DFT results

* glassy InGaZnO₄, In atom (bonded to 6 O; 3.07 Å from the defect) at interstitial H (charge -1; as H on metal; nearest metals Ga at 1.6 Å, In at 2.5 Å, In at 2.8 Å, In at 3.1 Å and Ga at 3.2 Å): r2SCAN (remark: such values missed their lab check, which had only other elements; a learned potential made the glass; usually not the lowest form at this charge) quadrupole coupling C_Q of ¹¹⁵In 184 MHz, field-gradient asymmetry η 0.77
* amorphous 10:1:1 indium-gallium-zinc oxide, In atom (bonded to 6 O; 3.91 Å from the defect) at interstitial H (charge -1; as a hydroxyl; nearest metals Zn at 2.5 Å, In at 2.6 Å, In at 2.7 Å, In at 3.4 Å and In at 3.6 Å): HSE06 on r2SCAN geometries (remark: such values missed their lab check, which had only other elements; a learned potential made the glass; it may ionize in a larger cell; metals trap two of the electrons, and in HSE06 such forms are almost never as stable as charge +1; includes a lasting rearrangement of the glass) quadrupole coupling C_Q of ¹¹⁵In -252 MHz
* amorphous 3:1:2 indium-gallium-zinc oxide, In atom (with a share of the trapped electrons; neighbours O at 2.16, 2.17 and 2.18 Å; nearest metal Zn at 3.11 Å; 2.23 Å from the defect) at an O vacancy holding one H (charge -1; as H on metal; the missing O was bonded to 2 In and 1 Ga; nearest metals Ga at 1.8 Å, In at 2.2 Å, In at 2.4 Å, Ga at 3.4 Å and Zn at 3.5 Å): LAK on r2SCAN geometries (remark: such values missed their lab check, which had only other elements; a learned potential made the glass; it may ionize in a larger cell; metals trap two of the electrons, and in HSE06 such forms are almost never as stable as charge +1) quadrupole coupling C_Q of ¹¹⁵In -221 MHz, field-gradient asymmetry η 0.44
* amorphous In-Ga-Zn oxide (In:Ga:Zn = 2:1:3), In atom (bonded to 5 O; to 6 O without the defect; 2.59 Å from the defect) at an O vacancy holding one H (charge -1; as H on metal; the missing O was bonded to 2 In and 2 Zn; nearest metals Zn at 1.9 Å, In at 1.9 Å, Zn at 2.3 Å, In at 2.6 Å and Zn at 3.7 Å): LAK on r2SCAN geometries (remark: such values missed their lab check, which had only other elements; a learned potential made the glass; it may ionize in a larger cell; metals trap two of the electrons, and in HSE06 such forms are almost never as stable as charge +1) quadrupole coupling C_Q of ¹¹⁵In -204 MHz
* glassy In₂O₃, In atom (bonded to 5 O; 3.91 Å from the defect) at an O vacancy holding two H (charge +2; as one H on metal and a hydroxyl; the missing O was bonded to 4 In; nearest metals In at 2.0 Å, In at 2.1 Å, In at 2.7 Å, In at 2.8 Å and In at 3.8 Å): LAK on r2SCAN geometries (remark: such values missed their lab check, which had only other elements; a learned potential made the glass) quadrupole coupling C_Q of ¹¹⁵In 264 MHz
* amorphous 2:1:2 indium-gallium-zinc oxide, In atom (bonded to 5 O; 3.38 Å from the defect) at interstitial H (charge -1; as H on metal; nearest metals In at 1.8 Å, Zn at 1.8 Å, In at 3.0 Å, Zn at 3.1 Å and Zn at 3.2 Å): r2SCAN (remark: such values missed their lab check, which had only other elements; a learned potential made the glass; usually not the lowest form at this charge) quadrupole coupling C_Q of ¹¹⁵In -175 MHz, field-gradient asymmetry η 0.77
* amorphous In-Ga-O with In:Ga = 1:2, In atom (bonded to 5 O; 2.75 Å from the defect) at an O vacancy holding two H (charge 0; as two H on metals; the missing O was bonded to 1 In and 2 Ga; nearest metals Ga at 1.9 Å, In at 2.4 Å, In at 3.1 Å, Ga at 3.3 Å and Ga at 3.4 Å): r2SCAN (remark: such values missed their lab check, which had only other elements; a learned potential made the glass; includes a lasting rearrangement of the glass) quadrupole coupling C_Q of ¹¹⁵In 103 MHz, field-gradient asymmetry η 0.87
* amorphous In-Ga-Zn oxide (In:Ga:Zn = 4:2:3), In atom (bonded to 5 O; 3.51 Å from the defect) at an O vacancy (charge +2; the missing O was bonded to 1 Ga and 2 Zn; nearest metals Zn at 2.0 Å, Ga at 2.1 Å, Zn at 2.3 Å, In at 3.5 Å and Ga at 3.6 Å): LAK on r2SCAN geometries (remark: such values missed their lab check, which had only other elements; a learned potential made the glass) quadrupole coupling C_Q of ¹¹⁵In 150 MHz
* amorphous In-Zn-O with In:Zn = 1:1, In atom (bonded to 6 O; 3.06 Å from the defect) at interstitial H (charge -1; as H on metal; nearest metals Zn at 1.7 Å, In at 1.8 Å, In at 3.1 Å, Zn at 3.1 Å and In at 3.3 Å): r2SCAN (remark: such values missed their lab check, which had only other elements; a learned potential made the glass; usually not the lowest form at this charge; includes a lasting rearrangement of the glass) quadrupole coupling C_Q of ¹¹⁵In 188 MHz, field-gradient asymmetry η 0.49
* amorphous In-Ga-Zn oxide (In:Ga:Zn = 1:1:4), In atom (bonded to 6 O; 3.50 Å from the defect) at an O vacancy (charge +2; the missing O was bonded to 1 In, 1 Ga and 1 Zn; nearest metals In at 2.3 Å, Zn at 2.5 Å, Ga at 2.7 Å, In at 3.4 Å and In at 3.5 Å): LAK on r2SCAN geometries (remark: such values missed their lab check, which had only other elements; a learned potential made the glass) quadrupole coupling C_Q of ¹¹⁵In 105 MHz
* amorphous In-Ga-Zn oxide (In:Ga:Zn = 5:1:6), In atom (with a share of the trapped electrons; neighbours O at 2.18, 2.19 and 2.21 Å; nearest metal Zn at 2.62 Å; 5.62 Å from the defect) at interstitial H (charge -1; as a hydroxyl; nearest metals Zn at 2.3 Å, Zn at 2.3 Å, Zn at 2.5 Å, In at 2.6 Å and Ga at 2.7 Å): LAK on r2SCAN geometries (remark: such values missed their lab check, which had only other elements; a learned potential made the glass; it may ionize in a larger cell; metals trap two of the electrons, and in HSE06 such forms are almost never as stable as charge +1; includes a lasting rearrangement of the glass) quadrupole coupling C_Q of ¹¹⁵In 317 MHz, field-gradient asymmetry η 0.64
* amorphous 3:2:1 indium-gallium-zinc oxide, In atom (with a share of the trapped electrons; neighbours O at 2.10, 2.27, 2.30, 2.39 and 2.47 Å; nearest metal In at 2.89 Å; 2.82 Å from the defect) at interstitial H (charge -1; as a hydroxyl; nearest metals Ga at 2.3 Å, Zn at 2.5 Å, Ga at 2.6 Å, In at 2.8 Å and In at 2.8 Å): r2SCAN (remark: such values missed their lab check, which had only other elements; a learned potential made the glass; metals trap two of the electrons, and in HSE06 such forms are almost never as stable as charge +1; includes a lasting rearrangement of the glass) quadrupole coupling C_Q of ¹¹⁵In -260 MHz, field-gradient asymmetry η 0.10
* amorphous 1:1:2 indium-gallium-zinc oxide, In atom (bonded to 6 O; 3.59 Å from the defect) at interstitial H (charge -1; as H on metal; nearest metals Zn at 1.8 Å, In at 1.9 Å, Zn at 2.9 Å, Ga at 3.0 Å and Zn at 3.2 Å): r2SCAN (remark: such values missed their lab check, which had only other elements; a learned potential made the glass; usually not the lowest form at this charge) quadrupole coupling C_Q of ¹¹⁵In -123 MHz, field-gradient asymmetry η 0.38
* amorphous 4:1:1 indium-gallium-zinc oxide, In atom (bonded to 6 O at 2.10 to 2.28 Å), quenched sample no. 4, free of defects: r2SCAN (remark: such values missed their lab check, which had only other elements; a learned potential made the glass) quadrupole coupling C_Q of ¹¹⁵In -192 MHz, field-gradient asymmetry η 0.66
* amorphous In-Ga-O with In:Ga = 3:1, In atom (bonded to 6 O; to 5 O without the defect; 3.92 Å from the defect) at an O vacancy (charge 0; the missing O was bonded to 2 In and 1 Ga; nearest metals Ga at 1.6 Å, In at 2.0 Å, In at 2.6 Å, In at 2.9 Å and In at 3.7 Å): r2SCAN (remark: such values missed their lab check, which had only other elements; a learned potential made the glass) quadrupole coupling C_Q of ¹¹⁵In 116 MHz, field-gradient asymmetry η 0.55
* amorphous In-Ga-O with In:Ga = 1:5, In atom (bonded to 5 O at 2.08 to 2.26 Å), quenched sample no. 2, free of defects: HSE06 on r2SCAN geometries (remark: such values missed their lab check, which had only other elements; a learned potential made the glass) quadrupole coupling C_Q of ¹¹⁵In 246 MHz
* amorphous In-Ga-O with In:Ga = 1:1, In atom (bonded to 6 O at 2.02 to 2.44 Å), quenched sample no. 2, free of defects: LAK on r2SCAN geometries (remark: such values missed their lab check, which had only other elements; a learned potential made the glass) quadrupole coupling C_Q of ¹¹⁵In -234 MHz
* amorphous In-Ga-Zn oxide (In:Ga:Zn = 5:1:3), In atom (bonded to 6 O; 3.01 Å from the defect) at an O vacancy holding one H (charge +1; as H on metal; the missing O was bonded to 3 In and 1 Zn; nearest metals Zn at 1.6 Å, In at 2.1 Å, In at 2.6 Å, Zn at 3.0 Å and In at 3.0 Å): HSE06 on r2SCAN geometries (remark: such values missed their lab check, which had only other elements; a learned potential made the glass) quadrupole coupling C_Q of ¹¹⁵In 199 MHz
* amorphous 2:1:1 indium-gallium-zinc oxide, In atom (bonded to 6 O at 2.05 to 2.49 Å), quenched sample no. 2, free of defects: r2SCAN with semicore states (remark: such values missed their lab check, which had only other elements; a learned potential made the glass) quadrupole coupling C_Q of ¹¹⁵In -139 MHz
* amorphous In-Ga-Zn oxide (In:Ga:Zn = 2:3:1), In atom (bonded to 5 O at 2.07 to 2.28 Å), defect-free, quenched sample 2: r2SCAN (remark: such values missed their lab check, which had only other elements; a learned potential made the glass) quadrupole coupling C_Q of ¹¹⁵In 235 MHz, field-gradient asymmetry η 0.51
* amorphous 2:2:1 indium-gallium-zinc oxide, In atom (bonded to 6 O; 2.63 Å from the defect) at interstitial H (charge +1; as a hydroxyl; nearest metals In at 2.3 Å, Ga at 2.6 Å, In at 2.6 Å, In at 2.7 Å and Ga at 2.9 Å): r2SCAN (remark: such values missed their lab check, which had only other elements; a learned potential made the glass) quadrupole coupling C_Q of ¹¹⁵In -195 MHz, field-gradient asymmetry η 0.69
* amorphous In-Zn-O with In:Zn = 2:1, In atom (bonded to 6 O; 3.17 Å from the defect) at interstitial H (charge -1; as a hydroxyl; nearest metals Zn at 2.6 Å, In at 2.7 Å, In at 2.8 Å, Zn at 2.9 Å and In at 3.1 Å): r2SCAN (remark: such values missed their lab check, which had only other elements; a learned potential made the glass; it may ionize in a larger cell; metals trap two of the electrons, and in HSE06 such forms are almost never as stable as charge +1) quadrupole coupling C_Q of ¹¹⁵In 201 MHz, field-gradient asymmetry η 0.70
* amorphous 1:2:1 indium-gallium-zinc oxide, In atom (with a share of the trapped electrons; neighbours O at 2.07, 2.11, 2.20, 2.23 and 2.32 Å; nearest metal In at 2.76 Å; 2.04 Å from the defect) at an O vacancy (charge 0; the missing O was bonded to 3 In; nearest metals In at 1.8 Å, In at 2.0 Å, In at 2.6 Å, Ga at 3.4 Å and Ga at 4.0 Å): HSE06 on r2SCAN geometries (remark: such values missed their lab check, which had only other elements; a learned potential made the glass; includes a lasting rearrangement of the glass) quadrupole coupling C_Q of ¹¹⁵In 219 MHz, field-gradient asymmetry η 0.68
* amorphous In-Zn-O with In:Zn = 1:5, In atom (with a share of the trapped electrons; neighbours O at 2.08, 2.13 and 2.18 Å; nearest metal In at 2.98 Å; 1.76 Å from the defect) at an O vacancy (charge 0; the missing O was bonded to 3 In; nearest metals In at 1.8 Å, In at 1.9 Å, In at 2.3 Å, Zn at 3.1 Å and Zn at 3.2 Å): r2SCAN (remark: such values missed their lab check, which had only other elements; a learned potential made the glass) quadrupole coupling C_Q of ¹¹⁵In -214 MHz, field-gradient asymmetry η 0.88